Computed values

We ran PBEsol on r2SCAN+rVV10 geometries on a SrTiO₃–LaAlO₃ perovskite superlattice with (111) orientation ((m, n) = (1, 1) cation planes, stress σ = 0, SG I4̄, pc axes a ≤ b ≤ c) (remark: not checked against measurements; its symmetry isn't settled) and found that its mean Al Born charge Z* parallel to a is 3.81 e, its ⟨Z*bb⟩ of Al is 3.81 e, its ⟨Z*cc⟩ of Al is 3.84 e, its mean Ti Born charge Z* parallel to a is 5.36 e, its ⟨Z*bb⟩ of Ti is 5.36 e and its ⟨Z*cc⟩ of Ti is 5.37 e.
We ran PBEsol on r2SCAN+rVV10 geometries on perovskite-type SrTiO₃ in which yttrium replaces 6 of the strontium atoms and aluminum replaces 6 of the titanium atoms in 8 formula units (1 SQS cell, unstressed, sp. gr. Pm, apc ≤ bpc ≤ cpc) (remark: not checked against measurements) and found that its mean Al Born charge Z* parallel to a is 2.93 e, its ⟨Z*bb⟩ of Al is 3.22 e, its ⟨Z*cc⟩ of Al is 3.23 e, its mean Ti Born charge Z* parallel to a is 6.44 e, its ⟨Z*bb⟩ of Ti is 5.33 e and its ⟨Z*cc⟩ of Ti is 4.90 e.
We ran PBEsol on r2SCAN+rVV10 geometries on TiO₂:Al,F (rutile, 1 Al_Ti + 1 F_O in 8 f.u.) (most energetically favorable configuration examined, (001) film with -2% biaxial misfit strain, symmetry Cm, ideal rutile parent-cell axes a ≤ b) (remark: not checked against measurements) and found that its mean Al Born charge Z* parallel to a is 3.62 e, its ⟨Z*bb⟩ of Al is 3.62 e, its ⟨Z*cc⟩ of Al is 3.83 e, its mean Ti Born charge Z* parallel to a is 5.98 e, its ⟨Z*bb⟩ of Ti is 5.98 e and its ⟨Z*cc⟩ of Ti is 6.88 e.
When an anatase TiO₂ supercell of 8 formula units with 2 Ti replaced by Al and 1 O vacancy (lowest arrangement found, (101) film at -2% biaxial strain, space group P-1, the ideal anatase cell's axes) is calculated with PBEsol on r2SCAN+rVV10 geometries (remark: not checked against measurements; the anatase cell is partly reconstructed; functionals give different space groups; for one orientation of the dopants), the mean Al Born charge Z* parallel to a is 3.40 e, the ⟨Z*bb⟩ of Al is 2.80 e, the ⟨Z*cc⟩ of Al is 3.64 e, the mean Ti Born charge Z* parallel to a is 5.11 e, the ⟨Z*bb⟩ of Ti is 5.21 e and the ⟨Z*cc⟩ of Ti is 5.00 e.
When rutile TiO₂ with 2 Ti replaced by Al and 1 oxygen vacancy in a supercell of 16 formula units (lowest arrangement found, (001) film clamped to the lattice of RuO2, space group Fmm2, the ideal rutile cell's axes a ≤ b) is calculated with PBEsol on r2SCAN+rVV10 geometries (remark: not checked against measurements; the rutile cell can't hold a distortion that may lower it), the mean Al Born charge Z* parallel to a is 3.92 e, the ⟨Z*bb⟩ of Al is 3.92 e, the ⟨Z*cc⟩ of Al is 3.44 e, the mean Ti Born charge Z* parallel to a is 5.68 e, the ⟨Z*bb⟩ of Ti is 5.68 e and the ⟨Z*cc⟩ of Ti is 7.07 e.
We ran PBEsol on r2SCAN+rVV10 geometries on perovskite-type CaTiO₃ in which aluminum replaces 1 of the titanium atoms and fluorine replaces 1 of the oxygen atoms in 8 formula units (zero-stress geometry in P1, lowest-energy atomic arrangement found, axes chosen so that apc ≤ bpc ≤ cpc) (remark: not checked against measurements) and found that its mean Al Born charge Z* parallel to a is 4.05 e, its ⟨Z*bb⟩ of Al is 4.07 e, its ⟨Z*cc⟩ of Al is 3.31 e, its mean O Born charge Z* parallel to a is -2.98 e, its ⟨Z*bb⟩ of O is -2.99 e and its ⟨Z*cc⟩ of O is -2.89 e.
When rutile TiO₂ with 2 Ti replaced by Al and 1 oxygen vacancy in a supercell of 16 formula units (most energetically favorable configuration examined, (001) film with +2% biaxial misfit strain, symmetry Cm, ideal rutile parent-cell axes a ≤ b) is calculated with PBEsol on r2SCAN+rVV10 geometries (remark: not checked against measurements; the rutile cell can't hold a distortion that may lower it), the mean Al Born charge Z* parallel to a is 3.90 e, the ⟨Z*bb⟩ of Al is 3.90 e, the ⟨Z*cc⟩ of Al is 3.51 e, the mean Ti Born charge Z* parallel to a is 5.26 e, the ⟨Z*bb⟩ of Ti is 5.26 e and the ⟨Z*cc⟩ of Ti is 7.10 e.
We ran PBEsol on r2SCAN+rVV10 geometries on a rutile cell of 8 TiO₂ formula units with 1 Ti replaced with Al and 1 H inserted interstitially (lowest-energy configuration found, relaxed to zero stress, space group P1, parent rutile axes with a ≤ b) (remark: not checked against measurements) and found that its mean Al Born charge Z* parallel to a is 3.59 e, its ⟨Z*bb⟩ of Al is 3.53 e, its ⟨Z*cc⟩ of Al is 3.88 e, its mean Ti Born charge Z* parallel to a is 5.72 e, its ⟨Z*bb⟩ of Ti is 5.89 e and its ⟨Z*cc⟩ of Ti is 6.93 e.
We ran PBEsol on r2SCAN+rVV10 geometries on rutile TiO2 with 2 Al for Ti and 1 O vacancy in 8 formula units (lowest arrangement found, (101) film strained 50% of the way to the lattice of MoO2, space group P1, the ideal rutile cell's axes) (remark: not checked against measurements) and found that its mean Al Born charge Z* parallel to a is 3.39 e, its ⟨Z*bb⟩ of Al is 3.50 e, its ⟨Z*cc⟩ of Al is 3.54 e, its mean Ti Born charge Z* parallel to a is 4.86 e, its ⟨Z*bb⟩ of Ti is 5.01 e and its ⟨Z*cc⟩ of Ti is 6.33 e.
We ran PBEsol on r2SCAN+rVV10 geometries on TiO₂:Al,F (rutile, 1 Al_Ti + 1 F_O in 8 f.u.) (fully strained (110) epilayer on RuO₂, lowest-energy configuration sampled, SG Cm, axes as in ideal rutile, a ≤ b) (remark: not checked against measurements) and found that its mean Al Born charge Z* parallel to a is 3.67 e, its ⟨Z*bb⟩ of Al is 3.67 e, its ⟨Z*cc⟩ of Al is 3.78 e, its mean Ti Born charge Z* parallel to a is 5.96 e, its ⟨Z*bb⟩ of Ti is 5.96 e and its ⟨Z*cc⟩ of Ti is 6.53 e.
We ran PBEsol on r2SCAN+rVV10 geometries on rutile TiO₂ with 2 Ti replaced by Al and 1 oxygen vacancy in a supercell of 16 formula units (most energetically favorable configuration examined, (101) film epitaxially constrained to the SnO₂ lattice, symmetry P1, ideal rutile parent-cell axes) (remark: not checked against measurements; the rutile cell can't hold a distortion that may lower it; for one orientation of the dopants) and found that its mean Al Born charge Z* parallel to a is 3.88 e, its ⟨Z*bb⟩ of Al is 3.89 e, its ⟨Z*cc⟩ of Al is 3.58 e, its mean Ti Born charge Z* parallel to a is 4.92 e, its ⟨Z*bb⟩ of Ti is 4.93 e and its ⟨Z*cc⟩ of Ti is 6.71 e.
When rutile TiO₂ with 2 Ti replaced by Al and 1 oxygen vacancy in a supercell of 16 formula units (film orientation: (101), strain: 50% of that for lattice match to MoO₂, configuration: lowest-energy found, space group: P1, axes: ideal rutile) is calculated with PBEsol on r2SCAN+rVV10 geometries (remark: not checked against measurements; the rutile cell can't hold a distortion that may lower it; for one orientation of the dopants), the mean Al Born charge Z* parallel to a is 3.86 e, the ⟨Z*bb⟩ of Al is 3.94 e, the ⟨Z*cc⟩ of Al is 3.51 e, the mean Ti Born charge Z* parallel to a is 5.17 e, the ⟨Z*bb⟩ of Ti is 5.35 e and the ⟨Z*cc⟩ of Ti is 6.99 e.